Crystal & System & Method & Remark & Result \\
\hline
vapor-phase conversion of Ru(C6H6) into RuH(C6H6)Br via HBr oxidative addition & - & collision theory for hard spheres 5 Å across & not checked against measurements; no saddle was found, and the real rate may be far lower; needs a change of spin, so may be far slower; may be far slower at low pressure & upper limit of log10 of the reaction rate constant in cm³ per molecule per second (S = 1 pathway, 100 °C, P → ∞) -9.5; upper limit of log10 of the reaction rate constant in cm³ per molecule per second (S = 1 pathway, 200 °C, P → ∞) -9.5; upper limit of log10 of the reaction rate constant in cm³ per molecule per second (S = 1 pathway, 300 °C, P → ∞) -9.4; upper limit of log10 of the reaction rate constant in cm³ per molecule per second (S = 1 pathway, 400 °C, P → ∞) -9.4 \\
the gas-phase ligand exchange YCp3 + Al(CH3)3 → Y(CH3)Cp2 + Al(CH3)2Cp & - & collision-limit rate theory on r2SCAN-D4//ωB97X-D3(BJ) & not checked against measurements; no saddle was found, and the real rate may be far lower & log10 rate constant (upper bound, cm3 molecule-1 s-1, 100 °C, high-P limit) -23.0; log10 rate constant (upper bound, cm3 molecule-1 s-1, 200 °C, high-P limit) -19.5; log10 rate constant (upper bound, cm3 molecule-1 s-1, 300 °C, high-P limit) -17.3; log10 rate constant (upper bound, cm3 molecule-1 s-1, 400 °C, high-P limit) -15.7 \\
gas-phase ligand exchange ScCp2Cl + AlCl3 → ScCpCl2 + AlCpCl2 & - & collision-limit rate theory on PBE0-D3(BJ)//ωB97X-D3(BJ) & not checked against measurements; no saddle was found, and the real rate may be far lower; the pair may be trapped as a complex & log10 rate constant (upper bound, cm3 molecule-1 s-1, 100 °C, high-P limit) -14.1; log10 rate constant (upper bound, cm3 molecule-1 s-1, 200 °C, high-P limit) -12.8; log10 rate constant (upper bound, cm3 molecule-1 s-1, 300 °C, high-P limit) -11.9; log10 rate constant (upper bound, cm3 molecule-1 s-1, 400 °C, high-P limit) -11.3 \\
gas-phase ligand exchange NiH(tmeda)Cl + SiH4 → NiH2(tmeda) + SiH3Cl & tmeda: tetramethylethylenediamine & collision-limit rate theory on r2SCAN-D4//ωB97X-D3(BJ) & not checked against measurements; no saddle was found, and the real rate may be far lower; a ground state's spin is unsure; needs a change of spin, so may be far slower; a second search found a slower path, over a saddle & upper limit of log10 of the reaction rate constant in cm³ per molecule per second (S = 1 pathway, 100 °C, P → ∞) -15.0; upper limit of log10 of the reaction rate constant in cm³ per molecule per second (S = 1 pathway, 200 °C, P → ∞) -13.8; upper limit of log10 of the reaction rate constant in cm³ per molecule per second (S = 1 pathway, 300 °C, P → ∞) -13.0; upper limit of log10 of the reaction rate constant in cm³ per molecule per second (S = 1 pathway, 400 °C, P → ∞) -12.5 \\
the gas-phase abstraction Rh(EtCp)(chd) + Br → Rh(cyclo[C(CH2CH2)CHCHCHCH])(chd) + HBr & chd: 1,3-cyclohexadiene & collision-limit rate theory on PW6B95-D3(BJ)//ωB97X-D3(BJ) & not checked against measurements; no saddle was found, and the real rate may be far lower & log10 rate constant (upper bound, cm3 molecule-1 s-1, 100 °C, high-P limit) -15.9; log10 rate constant (upper bound, cm3 molecule-1 s-1, 200 °C, high-P limit) -14.1; log10 rate constant (upper bound, cm3 molecule-1 s-1, 300 °C, high-P limit) -12.9; log10 rate constant (upper bound, cm3 molecule-1 s-1, 400 °C, high-P limit) -12.1 \\
protolytic elimination of HCl from Rh(OH)Cl2 + H2O to form Rh(OH)2Cl in the gas phase & - & collision-limit rate theory on ωB97M-V//ωB97X-D3(BJ) & this method missed its lab check on rates; no saddle was found, and the real rate may be far lower; a ground state's spin is unsure & log10 rate constant (upper bound, cm3 molecule-1 s-1, 100 °C, high-P limit) -15.5; log10 rate constant (upper bound, cm3 molecule-1 s-1, 200 °C, high-P limit) -14.3; log10 rate constant (upper bound, cm3 molecule-1 s-1, 300 °C, high-P limit) -13.4; log10 rate constant (upper bound, cm3 molecule-1 s-1, 400 °C, high-P limit) -12.8 \\
gas-phase ligand exchange In(CH3)3 + Al(N(CH3)2)3 → In(N(CH3)2)(CH3)2 + Al(N(CH3)2)2(CH3) & - & collision-limit rate theory on ωB97M-V//ωB97X-D3(BJ) & not checked against measurements; no saddle was found, and the real rate may be far lower; the pair may be trapped as a complex & log10 rate constant (upper bound, cm3 molecule-1 s-1, 100 °C, high-P limit) -14.3; log10 rate constant (upper bound, cm3 molecule-1 s-1, 200 °C, high-P limit) -13.2; log10 rate constant (upper bound, cm3 molecule-1 s-1, 300 °C, high-P limit) -12.5; log10 rate constant (upper bound, cm3 molecule-1 s-1, 400 °C, high-P limit) -11.9 \\
gas-phase protolysis Rh(hfac)(CO)2 + (CH3)3CNH2 → Rh((CH3)3CNH)(CO)2 + Hhfac & Hhfac: hexafluoroacetylacetone (enol), hfac: hexafluoroacetylacetonate & collision-limit rate theory on ωB97M-V//ωB97X-D3(BJ) & this method missed its lab check on rates; no saddle was found, and the real rate may be far lower & log10 rate constant (upper bound, cm3 molecule-1 s-1, 100 °C, high-P limit) -30.7; log10 rate constant (upper bound, cm3 molecule-1 s-1, 200 °C, high-P limit) -25.9; log10 rate constant (upper bound, cm3 molecule-1 s-1, 300 °C, high-P limit) -22.8; log10 rate constant (upper bound, cm3 molecule-1 s-1, 400 °C, high-P limit) -20.6 \\
the gas-phase ligand exchange BH(CH3)2 + BH3 → BH2CH3 + BH2CH3 & - & collision-limit rate theory on ωB97M-V//ωB97X-D3(BJ) & not checked against measurements; no saddle was found, and the real rate may be far lower; the pair may be trapped as a complex & log10 rate constant (upper bound, cm3 molecule-1 s-1, 100 °C, high-P limit) -9.2; log10 rate constant (upper bound, cm3 molecule-1 s-1, 200 °C, high-P limit) -9.2; log10 rate constant (upper bound, cm3 molecule-1 s-1, 300 °C, high-P limit) -9.2; log10 rate constant (upper bound, cm3 molecule-1 s-1, 400 °C, high-P limit) -9.1 \\
the gas-phase ligand exchange MoH3Cl2 + BH3 → MoH4Cl + BH2Cl & - & collision-limit rate theory on ωB97M-V//ωB97X-D3(BJ) & not checked against measurements; no saddle was found, and the real rate may be far lower; the pair may lose H2 instead & log10 rate constant (upper bound, cm3 molecule-1 s-1, 100 °C, high-P limit) -16.0; log10 rate constant (upper bound, cm3 molecule-1 s-1, 200 °C, high-P limit) -14.4; log10 rate constant (upper bound, cm3 molecule-1 s-1, 300 °C, high-P limit) -13.3; log10 rate constant (upper bound, cm3 molecule-1 s-1, 400 °C, high-P limit) -12.6 \\
ligand redistribution ZrH3Cl(g) + AlH3(g) → ZrH4(g) + AlH2Cl(g) & - & collision-limit rate theory on CCSD(T)//ωB97X-D3(BJ) & not checked against measurements; no saddle was found, and the real rate may be far lower; the pair may be trapped as a complex & log10 rate constant (upper bound, cm3 molecule-1 s-1, 100 °C, high-P limit) -18.7; log10 rate constant (upper bound, cm3 molecule-1 s-1, 200 °C, high-P limit) -16.7; log10 rate constant (upper bound, cm3 molecule-1 s-1, 300 °C, high-P limit) -15.4; log10 rate constant (upper bound, cm3 molecule-1 s-1, 400 °C, high-P limit) -14.5 \\
the gas-phase ligand exchange Rh(hfac)(CO)2 + SiH3N(CH3)2 → Rh(N(CH3)2)(CO)2 + SiH3OC(CF3)(CHC(CF3)(O)) & hfac: hexafluoroacetylacetonate & collision-limit rate theory on r2SCAN-D4//ωB97X-D3(BJ) & not checked against measurements; no saddle was found, and the real rate may be far lower & log10 rate constant (upper bound, cm3 molecule-1 s-1, 100 °C, high-P limit) -27.5; log10 rate constant (upper bound, cm3 molecule-1 s-1, 200 °C, high-P limit) -23.4; log10 rate constant (upper bound, cm3 molecule-1 s-1, 300 °C, high-P limit) -20.8; log10 rate constant (upper bound, cm3 molecule-1 s-1, 400 °C, high-P limit) -18.9 \\
the gas-phase protolysis YCl3 + N2H4 → Y(NH2NH)Cl2 + HCl & - & collision-limit rate theory on PW6B95-D3(BJ)//ωB97X-D3(BJ) & the same calculation in ωB97M-V missed its lab check on rates; no saddle was found, and the real rate may be far lower; the pair may be trapped as a complex & log10 rate constant (upper bound, cm3 molecule-1 s-1, 100 °C, high-P limit) -16.6; log10 rate constant (upper bound, cm3 molecule-1 s-1, 200 °C, high-P limit) -15.1; log10 rate constant (upper bound, cm3 molecule-1 s-1, 300 °C, high-P limit) -14.1; log10 rate constant (upper bound, cm3 molecule-1 s-1, 400 °C, high-P limit) -13.4 \\
protolysis of Sc(N(CH3)2)3 by HBr in the gas phase, giving Sc(N(CH3)2)2Br and HN(CH3)2 & - & collision theory for hard spheres 5 Å across & not checked against measurements; no saddle was found, and the real rate may be far lower; the pair may be trapped as a complex & log10 rate constant (upper bound, cm3 molecule-1 s-1, 100 °C, high-P limit) -9.5; log10 rate constant (upper bound, cm3 molecule-1 s-1, 200 °C, high-P limit) -9.5; log10 rate constant (upper bound, cm3 molecule-1 s-1, 300 °C, high-P limit) -9.4; log10 rate constant (upper bound, cm3 molecule-1 s-1, 400 °C, high-P limit) -9.4 \\
gas-phase protolysis Hf(N(CH3)2)3Cp + HI → Hf(N(CH3)2)2CpI + HN(CH3)2 & - & collision theory for hard spheres 5 Å across & not checked against measurements; no saddle was found, and the real rate may be far lower & log10 rate constant (upper bound, cm3 molecule-1 s-1, 100 °C, high-P limit) -9.6; log10 rate constant (upper bound, cm3 molecule-1 s-1, 200 °C, high-P limit) -9.6; log10 rate constant (upper bound, cm3 molecule-1 s-1, 300 °C, high-P limit) -9.6; log10 rate constant (upper bound, cm3 molecule-1 s-1, 400 °C, high-P limit) -9.5 \\
protolytic elimination of HCl from YCl3 + CH3OH to form Y(CH3O)Cl2 in the gas phase & - & collision-limit rate theory on ωB97M-V//ωB97X-D3(BJ) & this method missed its lab check on rates; no saddle was found, and the real rate may be far lower; the pair may be trapped as a complex & log10 rate constant (upper bound, cm3 molecule-1 s-1, 100 °C, high-P limit) -13.5; log10 rate constant (upper bound, cm3 molecule-1 s-1, 200 °C, high-P limit) -12.6; log10 rate constant (upper bound, cm3 molecule-1 s-1, 300 °C, high-P limit) -12.0; log10 rate constant (upper bound, cm3 molecule-1 s-1, 400 °C, high-P limit) -11.6 \\
the gas-phase oxidative addition Mo(CH2CHCHCH2)2 + HCl → MoH(CH2CHCHCH2)2Cl & - & collision theory for hard spheres 5 Å across & not checked against measurements; no saddle was found, and the real rate may be far lower; needs a change of spin, so may be far slower; may be far slower at low pressure & log10 of the upper limit to the high-pressure rate constant (cm³ molecule⁻¹ s⁻¹) for the singlet pathway at 100 °C -9.4; log10 of the upper limit to the high-pressure rate constant (cm³ molecule⁻¹ s⁻¹) for the singlet pathway at 200 °C -9.3; log10 of the upper limit to the high-pressure rate constant (cm³ molecule⁻¹ s⁻¹) for the singlet pathway at 300 °C -9.3; log10 of the upper limit to the high-pressure rate constant (cm³ molecule⁻¹ s⁻¹) for the singlet pathway at 400 °C -9.3 \\
gas-phase reaction of Mo(N(CH3)2)4 with HCOOH to form Mo(N(CH3)2)3(HCOO) and HN(CH3)2 & - & collision theory for hard spheres 5 Å across & not checked against measurements; no saddle was found, and the real rate may be far lower & log10 rate constant (upper bound, cm3 molecule-1 s-1, 100 °C, high-P limit) -9.5; log10 rate constant (upper bound, cm3 molecule-1 s-1, 200 °C, high-P limit) -9.4; log10 rate constant (upper bound, cm3 molecule-1 s-1, 300 °C, high-P limit) -9.4; log10 rate constant (upper bound, cm3 molecule-1 s-1, 400 °C, high-P limit) -9.3 \\
ligand redistribution RuHCl(CO)3(g) + BH3(g) → RuH2(CO)3(g) + BH2Cl(g) & - & collision-limit rate theory on ωB97M-V//ωB97X-D3(BJ) & not checked against measurements; no saddle was found, and the real rate may be far lower; the pair may be trapped as a complex & log10 rate constant (upper bound, cm3 molecule-1 s-1, 100 °C, high-P limit) -9.2; log10 rate constant (upper bound, cm3 molecule-1 s-1, 200 °C, high-P limit) -9.2; log10 rate constant (upper bound, cm3 molecule-1 s-1, 300 °C, high-P limit) -9.1; log10 rate constant (upper bound, cm3 molecule-1 s-1, 400 °C, high-P limit) -9.1 \\
ligand redistribution CuI(g) + Al(C2H5)3(g) → Cu(C2H5)(g) + Al(C2H5)2I(g) & - & collision-limit rate theory on PBE0-D3(BJ)//ωB97X-D3(BJ) & not checked against measurements; no saddle was found, and the real rate may be far lower; the pair may be trapped as a complex & log10 rate constant (upper bound, cm3 molecule-1 s-1, 100 °C, high-P limit) -11.2; log10 rate constant (upper bound, cm3 molecule-1 s-1, 200 °C, high-P limit) -10.7; log10 rate constant (upper bound, cm3 molecule-1 s-1, 300 °C, high-P limit) -10.3; log10 rate constant (upper bound, cm3 molecule-1 s-1, 400 °C, high-P limit) -10.1 \\
TaCl5 + GeH2 → Ta(GeH2Cl)Cl4 (insertion, gas phase) & - & collision theory for hard spheres 5 Å across & not checked against measurements; no saddle was found, and the real rate may be far lower; may be far slower at low pressure & log10 rate constant (upper bound, cm3 molecule-1 s-1, 100 °C, high-P limit) -9.6; log10 rate constant (upper bound, cm3 molecule-1 s-1, 200 °C, high-P limit) -9.5; log10 rate constant (upper bound, cm3 molecule-1 s-1, 300 °C, high-P limit) -9.5; log10 rate constant (upper bound, cm3 molecule-1 s-1, 400 °C, high-P limit) -9.4 \\
protolytic elimination of HF from Zr(NH2)2F2 + NH3 to form Zr(NH2)3F in the gas phase & - & collision-limit rate theory on r2SCAN-D4//ωB97X-D3(BJ) & the same calculation in ωB97M-V missed its lab check on rates; no saddle was found, and the real rate may be far lower & log10 rate constant (upper bound, cm3 molecule-1 s-1, 100 °C, high-P limit) -26.7; log10 rate constant (upper bound, cm3 molecule-1 s-1, 200 °C, high-P limit) -23.0; log10 rate constant (upper bound, cm3 molecule-1 s-1, 300 °C, high-P limit) -20.6; log10 rate constant (upper bound, cm3 molecule-1 s-1, 400 °C, high-P limit) -18.9 \\
the gas-phase ligand exchange TaH2F3 + AlH3 → TaH3F2 + AlH2F & - & collision-limit rate theory on PBE0-D3(BJ)//ωB97X-D3(BJ) & not checked against measurements; no saddle was found, and the real rate may be far lower; the pair may be trapped as a complex & log10 rate constant (upper bound, cm3 molecule-1 s-1, 100 °C, high-P limit) -9.4; log10 rate constant (upper bound, cm3 molecule-1 s-1, 200 °C, high-P limit) -9.3; log10 rate constant (upper bound, cm3 molecule-1 s-1, 300 °C, high-P limit) -9.3; log10 rate constant (upper bound, cm3 molecule-1 s-1, 400 °C, high-P limit) -9.2 \\
ligand redistribution ScCl3(g) + GeH4(g) → ScHCl2(g) + GeH3Cl(g) & - & collision-limit rate theory on PW6B95-D3(BJ)//ωB97X-D3(BJ) & not checked against measurements; no saddle was found, and the real rate may be far lower & log10 rate constant (upper bound, cm3 molecule-1 s-1, 100 °C, high-P limit) -29.9; log10 rate constant (upper bound, cm3 molecule-1 s-1, 200 °C, high-P limit) -25.2; log10 rate constant (upper bound, cm3 molecule-1 s-1, 300 °C, high-P limit) -22.1; log10 rate constant (upper bound, cm3 molecule-1 s-1, 400 °C, high-P limit) -19.9 \\